- Zn3S2Se (I-4m2, no. 119), -0.5% (100) biaxial strain: r²SCAN0 calculated Eg^dir 3.960 eV